First-principles data

r²SCAN gives Pb interstitial in hydrogenated amorphous silicon carbonitride (a-SiCN:H, 39 at.% H) (for q = 0, averaged over cells with only the lowest-energy site of each counted) (remark: not checked against measurements; the glass is a bond-switching model) an E$_{sol}$ (ref. bulk Pb) of 1.22 eV and a solution energy relative to a free lead atom of -1.59 eV. r²SCAN gives B-doped wurtzite AlN with B on 4.17% of cation sites (film orientation (0001), -2% biaxial strain, Al$_{46}$B$_{2}$N$_{48}$ simulation cell, one quasi-random structure) (remark: not checked against measurements) a lattice constant a of 3.024 angstrom and a lattice constant c of 4.998 angstrom. HSE gives an N dangling bond (backed by two Si) with S in place of the N near the interface of Si4O5N2 on Si(001) (in the amorphous Si$_{4}$O$_{5}$N$_{2}$, 3.7 Å away from interface 2) (remark: one site in one model; shallow levels aren't counted) a stable charge state throughout the Si band gap of 0.00 e. r²SCAN predicts that Y-doped wurtzite GaN with Y on 41.7% of cation sites (fully relaxed, single Ga$_{28}$Y$_{20}$N$_{48}$ SQS) (remark: the same calculation in r2SCAN+rVV10 missed its lab check) has a high-frequency relative permittivity ε$_{∞}$ perpendicular to c of 6.09 and a high-frequency dielectric constant parallel to the c axis of 6.10. optB88-vdW//rev-vdW-DF2 predicts that the reaction POF3* → PF2O* + F* on Rh(111) (remark: the same calculation in rev-vdW-DF2 missed its lab check; no saddle, as the path falls straight to the products) has an activation energy along the proposed path, from the adsorbed reactant of 0.02 eV and a peak energy of the proposed reaction pathway with respect to the gaseous reactant of -0.50 eV. RPBE//r²SCAN+rVV10 gives the etch step (*O)3SiF + H2O(g) + H2O(g) → (*O)2SiF(OH) + *OH + H2O(g) (H2O breaking the Si-O back bond, with a second H2O as the proton's relay) on α-cristobalite SiO2(101) with 4.9 single silanols per nm² (1.63 nm² cell) (remark: not checked against measurements) a pre-reaction coadsorption energy of the two molecules (negative values indicate binding) of -0.43 eV, a ΣE(isolated products) − ΣE(isolated reactants) of 1.07 eV, a reaction energy ΔE at the most favourable site found (isolated reactants to isolated products) of 0.29 eV and an adsorbed product complex energy with respect to the isolated reactants of 0.95 eV. rev-vdW-DF2 predicts that dissociation of adsorbed cyclo[CCCH$_{2}$CH$_{2}$CCCH$_{2}$CH] into cyclo[CCCH$_{2}$CH$_{2}$CCCHCH]* and H* on Ru(0001) (remark: not checked against measurements) has a ΔE$_{rxn}$ (species adsorbed separately) of -0.28 eV. DD-PBE0 predicts that diffusion of the O vacancy in bulk monoclinic HfO2 (q = +2) (remark: not checked against measurements; no finite-size charge correction) has a diffusion barrier of 0.83 eV. DD-PBE0 on HSE06 geometries gives an O monovacancy (VO) in monoclinic zirconia [P2$_{1}$/c] (charge +1, spin 1/2, on the O site with 3 Zr at a mean 2.09 Å, about C1 symmetry, nucleus: Zr with 6 O at 2.04 to 2.26 Å, with the most spin) (remark: not checked against measurements) an e²qQ/h (⁹¹Zr) of -53.8 MHz. HSE predicts that a P monovacancy (VP) in zinc blende indium phosphide (charge +2, spin 1/2, about C3v symmetry, nucleus: P with 4 In at 2.51 to 2.59 Å, 5.05 Å from the atom with the most spin, mean of 3 alike) (remark: this charge is never the stable one) has a spin density integrated over the atom's Voronoi cell of 0.016 electrons, a p-projected spin magnetization within the atom's PAW sphere of 0.007 electrons and a d-projected spin magnetization within the atom's PAW sphere of 0.001 electrons. ωB97M-V without VV10//ωB97X-D3(BJ) gives gaseous Ru(CO)3 (name: tricarbonylruthenium) (remark: not checked against measurements) a rotationally averaged electronic polarisability in the static limit of 12.8 Å3. CCSD(T) with measured sublimation enthalpies gives the reaction IrCl(CO)3(g) + Al(CH3)2Cl(g) + 1/2 H2(g) → Ir(s) + Al(CH3)Cl2(g) + 3 CO(g) + CH4(g) a ΔH(298 K) of reaction of -0.35 eV. HSE gives Ca-site Y (YCa) in fluorite calcium fluoride (using elemental reference phases for the atomic chemical potentials) (remark: a hybrid suits this metal reservoir poorly; not checked against measurements) a ΔH$_{f}$ (E$_{F}$ = E$_{VBM}$ + E$_{g}$/2) of -2.02 eV, a favoured charge state with the Fermi energy at the middle of the band gap of 1 e, a formation energy E$_{f}$ of the defect with charge +1 for a Fermi level at the top of the valence band of -6.74 eV and a formation energy E$_{f}$ of the defect with charge 0 for a Fermi level at the top of the valence band of 2.10 eV. r²SCAN gives a substitutional W atom (WTa) in tantalum (Ta) [Im$\bar{3}$m] a net Bader charge of tungsten of -0.94 e, a magnetic moment on the W atom of 0.0 μB, a V$_{rel}$ of -2.5 Å3 and a minimum W-Ta distance of 2.81 angstrom. LDA on r²SCAN+rVV10 geometries predicts that a substrate-free Hf$_{0.5}$Zr$_{0.5}$O$_{2}$ film with a thickness of 8 cation layers, cut parallel to the (111) plane of the polar Pca21 crystal (polar axis along c, alternating Hf and Zr planes, 4 H$_{2}$O adsorbed on each surface and 1 H⁺ transferred from the positive to the negative surface per 45 Å² cell) (remark: not checked against measurements) has an E$_{surf}$ (mean of both faces, relative to the crystal and free H2O at 0 K) of -0.74 J/m2, an E$_{rel}$ w.r.t. monoclinic P21/c bulk and H$_{2}$O(g) at 0 K of -87.1 meV per cation, a total energy of the corresponding bulk phase relative to the bulk m-phase (P21/c) of 43.3 meV per cation and a reaction energy per cell of the bare film taking up H$_{2}$O (negative when exothermic) of -13.715 eV. ωB97M-V/C-PCM//B3LYP-D4 gives HF$_{2}$⁻-mediated Si–Ge bond scission in the SiGe model cluster Si(GeH$_{3}$)(OH)$_{2}$-GeH$_{3}$ in water (microsolvated by 3 extra waters, 1 mol/L etchant, associative route) (remark: this method missed its lab check) a product-complex free energy at 25 °C, referenced to the free reactants of -88.0 kJ/mol. optB88-vdW on rev-vdW-DF2 geometries gives an ordered monolayer of the silanetriol C18H40O3Si (O-H* + R-Si(OH)3 → O-Si(OH)2R* + H2O, R = octadecyl) on 4H-SiC(0001), with one OH on each top Si atom (areal density 4.07 nm⁻², 1-molecule supercell) (remark: not checked against measurements; on the hexagonally stacked one of this polytype's two terraces; the silanes aren't cross-linked) a reaction energy per molecule relative to the uncoated surface and gas-phase molecules (negative = favorable) of -2.61 eV. r²SCAN+rVV10//rev-vdW-DF2 predicts that SiHOC(CH$_{3}$)(CHC(CH$_{3}$)(O))* → SiOC(CH$_{3}$)(CHC(CH$_{3}$)(O))* + H* on the Ru/Si-terminated (110) surface of CsCl-type RuSi (remark: the same calculation in rev-vdW-DF2 missed its lab check) has a barrier height from the adsorbed reactant to the transition state of 0.87 eV. RPBE//rev-vdW-DF2 gives CH$_{3}$CO* → CH$_{3}$C* + O* on Co/Si-terminated CoSi$_{2}$(110) a barrier height from the adsorbed reactant to the transition state of 0.69 eV. r²SCAN-D4//PBE0-D3(BJ) gives the gas-phase reaction GaMe2Et → GaMe2 + Et (remark: not checked against measurements) a bond dissociation enthalpy at 298 K of 268.6 kJ/mol. r²SCAN predicts that a Zn atom (bonded to 4 O; 2.55 Å from the defect) at an O vacancy holding two H (charge 0; as two H on metals; the missing O was bonded to 3 In and 1 Zn; nearest metals Zn at 2.1 Å, In at 2.2 Å, In at 2.3 Å, In at 2.5 Å and Zn at 3.1 Å) in a-InGaZnO (In:Ga:Zn = 4:2:3) (remark: not checked against measurements; a learned potential made the glass; with the core hole its sign may differ) has a Zn 1s binding energy shift in the initial-state approximation, relative to the Zn mean in the pristine film of 0.33 eV and an initial-state Zn 1s core-level binding energy shift relative to the same atom in the defect-free structure of 0.04 eV. LAK + Landauer transport predicts that the fcc Cu(111) / ~10 Å melt-quenched TaN / fcc Cu(111) junction (lowest-energy of 3 small models, layers bottom-up, close-packed directions parallel, leads aligned) (remark: the same calculation in r2SCAN missed its lab check on sharp joins of pure metals; a learned potential made the glass) has a specific resistance of 3.36 fΩ m², a mean reflection coefficient for electrons of 78.9 % and an area-normalized Landauer conductance of 0.2349 ×10¹⁵ S/m². HSE predicts that the In vacancy in w-indium nitride (charge state -3) (remark: a lower structure may have been missed; this charge state may not be the stable one) has a distance from the vacancy site to its 3 nearest N neighbors of 2.30 angstrom and a vacancy–N distance (4th nearest N atom) of 2.80 angstrom. transition-state theory on PBE0-D3(BJ) gives the gas-phase reaction SiH2I2 + HF → SiH2FI + HI (remark: not checked against measurements; the barrier from the reactants' complex may be much higher) a log10(k′/s⁻¹), with k′ the pseudo-first-order rate constant at 100 Pa co-reactant and 200 °C of -7.6, a log10(k′/s⁻¹), with k′ the pseudo-first-order rate constant at 100 Pa co-reactant and 300 °C of -5.7 and a log10(k′/s⁻¹), with k′ the pseudo-first-order rate constant at 100 Pa co-reactant and 400 °C of -4.4. GGA-PBEsol predicts that tungsten at the coincidence-lattice interface of molybdenum (110) with the (0001) face of β-phase Si$_{3}$N$_{4}$ (one solute atom per 1.05 nm², with Si$_{3}$N$_{4}$ strained 3.6% and 1.5% to fit a 15:2 surface-cell match at 19.5° rotation) (remark: not checked against measurements; an idealized interface, with no sites tried inside the Si3N4) has a segregation energy at the preferred site with respect to the substitutional position in bulk Mo (negative = exothermic) of -0.01 eV. a mean-field microkinetic model on rev-vdW-DF2 (worse than guessing on published processes) gives thermal ALD of TaSi2 on Si-terminated TaSi2(10-12) from TaCp(CO)4, then SiH3CH3 (doses: 10 Pa for 2 s then 100 Pa for 10 s, with 5 s purges) (remark: this model missed its lab check; the model has no sink for the precursor's carbon, so any that stays limits growth; saturation is unsure, as dense layers rebuild the surface; no growth of TaSi2, with solid TaC favoured; that may be false, as this functional puts deposition too far uphill; not yet steady) a net GPC (Si, 200 °C) of 0.011 atoms/nm² and a net GPC (Ta, 200 °C) of 0.00 atoms/nm². HSE predicts that Pca2₁ Hf$_{0.75}$Zr$_{0.25}$O$_{2}$ with an uncompensated oxygen-vacancy concentration of 3.12% of the O sublattice (at zero stress, single quasirandom Hf$_{24}$Zr$_{8}$O$_{62}$ supercell without domain walls, tensor axes: 1 long axis, 3 along P (P = 0 in fluorite)) (remark: not checked against measurements) has a 33 component of the piezoelectric stress tensor e of -1.58 C/m2, a 31 component of the piezoelectric stress tensor e of -1.72 C/m2, a 32 component of the piezoelectric stress tensor e of -1.44 C/m2, a 15 component of the piezoelectric stress tensor e of -0.27 C/m2 and a 24 component of the piezoelectric stress tensor e of 0.56 C/m2. GGA-PBEsol predicts that the jump of one host Ta atom into a neighboring Ta vacancy in Ta2Si [I4/mcm] (2.85 Å jump with fractional vector 0.33, -0.33, 0) (remark: not checked against measurements) has an activation barrier for the jump of 1.30 eV. HSE gives a vacancy of Ge in α-quartz GeO2 [P3121] (charge -3, spin 1/2, about C1 symmetry, nucleus: O with 2 Ge at 1.74 to 1.91 Å, part of the defect, 3.72 Å from the atom with the most spin) (remark: this charge is never the stable one) a principal component of A(¹⁷O) with the smallest absolute value of 0.22 MHz, a ¹⁷O principal hyperfine coupling constant (middle by magnitude) of 0.23 MHz, a largest-magnitude principal value of the ¹⁷O hyperfine tensor of -0.46 MHz and a core-polarization contribution to the ¹⁷O isotropic hyperfine coupling constant of 0.03 MHz. HISS gives Cu on Ga's site in beta-Ga2O3 [C2/m] (on the Ga site with 6 O neighbours at a mean 2.00 Å, net spin 2 μB at charge 0 and 1 μB at charge -1) (remark: such values missed their lab check) a vertical optical emission energy, conduction band to defect, charge 0 before capture of 1.98 eV and an E$_{abs}$ for electron photoemission to the conduction band from q = -1 (vertical) of 4.15 eV. PBEsol ΔSCF on HSE06+D3(BJ) geometries gives an O atom (bonded to 2 Hf at 1.93 to 1.99 Å with an angle of 109°; 0.0 Å from the defect's centre; 1.5 Å into the amorphous HfO2 from the interface) at an O dangling bond (backed by two Hf) (charge -1; 1.5 Å into the amorphous HfO2 from the interface) in a stack of non-crystalline HfO$_{2}$ on top of a single WSe$_{2}$ monolayer (remark: atoms' shifts narrowly missed their lab check; one small model of the interface) a ΔE$_{B}$(O 1s) relative to the same atom in the defect-free system of -2.39 eV, an initial-state contribution to the O 1s core-level shift relative to the same atom without the defect of -1.69 eV and a final-state component of the O 1s CLS vs. the same atom in the defect-free cell of -0.70 eV. B3LYP-D4/C-PCM gives the third intermediate in the aqueous cleavage of the Hf-O bond of Hf(OH)2F-OHf(OH)3 (a cluster model of HfO2) by H2O2 (keeping its O-O bond) (3 further explicit waters, etchant at 1 mol/L, a path on which the metal first binds the new group; at this point: with the bond whole and a new group other than water on the metal) a Hf–O distance to the leaving group of 2.350 angstrom.